Computed values

According to r2SCAN meta-GGA, ordered Cd0.5Hg0.5O (I-42d) has a ρ of 8.311 g cm⁻³, a mean distance to the closest neighbouring atom of 2.219 Å, a cell length a of 5.163 Å, a length of lattice vector c of 10.34 Å and a mean bond length between the Hg site and its 4 nearest neighbours of 2.275 Å.